Task: estimate the PBE result for NiPtCo₂Fe₄ [C2/m, monoclinic].
Answer: cell length a 8.925 angstrom, unit-cell edge length b 5.134 angstrom, c lattice constant 4.449 angstrom, density ρ 10.25 g/cc, average nearest-neighbor distance 2.534 angstrom and angle β between the conventional lattice vectors a and c 108.9 °